HSE06 on r²SCAN geometries gives Ag_i in amorphous Zr2Al2O7 (charge +1, mean over cells) (remark: not checked against measurements; a learned potential made the glass) a migration energy barrier to a distance of 10 Å, referenced to the lowest site of 2.29 eV.
DD-PBE0 on r²SCAN geometries predicts that Ag_i in amorphous Si4O5N2 (charge 0, mean over cells) (remark: not checked against measurements; a learned potential made the glass; charge or spin leaves the guest in some cells) has a migration energy barrier to a distance of 10 Å, referenced to the lowest site of 1.91 eV.
HSE06 on r²SCAN geometries predicts that Rh_i in amorphous CaMgSi2O6 (charge +1, mean over cells) (remark: not checked against measurements; a learned potential made the glass; a lower path may be missing) has a migration energy barrier to a distance of 10 Å, referenced to the lowest site of 2.02 eV.
HSE06 on r²SCAN geometries gives an interstitial Au atom in amorphous hydrogenated silicon nitride, a-SiN:H, containing 20 at.% H (charge +1, mean over cells) (remark: not checked against measurements; the glass is a bond-switching model; the guest binds to a flaw of the glass in some cells) a migration energy barrier to a distance of 10 Å, referenced to the lowest site of 2.18 eV.
r²SCAN+rVV10 on r²SCAN geometries gives Ca_i in amorphous Zn2SiO4 (charge +2, mean over cells) (remark: not checked against measurements; a learned potential made the glass; a lower path may be missing) a migration energy barrier to a distance of 10 Å, referenced to the lowest site of 2.57 eV.
DD-PBE0 on r²SCAN geometries predicts that an extra La atom in amorphous GeO2 (charge +1, mean over cells) (remark: not checked against measurements; a learned potential made the glass; a lower path may be missing) has a migration energy barrier to a distance of 10 Å, referenced to the lowest site of 3.49 eV.
r²SCAN+rVV10 on r²SCAN geometries gives an extra Li atom in amorphous GeS2 (charge 0, mean over cells) (remark: not checked against measurements; a learned potential made the glass; charge or spin leaves the guest in some cells; the guest binds to a flaw of the glass in some cells; the glass settles at the lowest site, which raises the barrier) a migration energy barrier to a distance of 10 Å, referenced to the lowest site of 0.57 eV.
r2SCAN gives Mg_i in amorphous La2O3 (charge +2, mean over cells) (remark: not checked against measurements; a learned potential made the glass; may be too low, as a lower state was found; a lower path may be missing) a migration energy barrier to a distance of 10 Å, referenced to the lowest site of 3.12 eV.
PBEsol on r²SCAN geometries predicts that Ir_i in amorphous ZrO2 (charge 0, mean over cells) (remark: not checked against measurements; a learned potential made the glass; a lower path may be missing) has a migration energy barrier to a distance of 10 Å, referenced to the lowest site of 2.34 eV.
r²SCAN+rVV10 on r²SCAN geometries gives an extra Rh atom in borosilicate glass with four B to 15 Si (charge +1, mean over cells) (remark: not checked against measurements; the glass is a bond-switching model) a migration energy barrier to a distance of 10 Å, referenced to the lowest site of 0.59 eV.
r2SCAN predicts that Rh_i in amorphous TiO2 (charge +1, mean over cells) (remark: not checked against measurements; a learned potential made the glass) has a migration energy barrier to a distance of 10 Å, referenced to the lowest site of 2.19 eV.
r²SCAN+rVV10 on r²SCAN geometries gives an interstitial Nb atom in amorphous hydrogenated silicon nitride, a-SiN:H, containing 20 at.% H (charge 0, mean over cells) (remark: not checked against measurements; the glass is a bond-switching model; a lower path may be missing; charge or spin leaves the guest in some cells) a migration energy barrier to a distance of 10 Å, referenced to the lowest site of 3.82 eV.